DFT results

## α-SnO (space group P4/nmm), 2D sheet, 1 layer
LDA results
electron affinity (EA): 2.70 eV
observed: SnO (P4/nmm): electron affinity = 3.8 eV (printed film about 4 nm thick, UPS)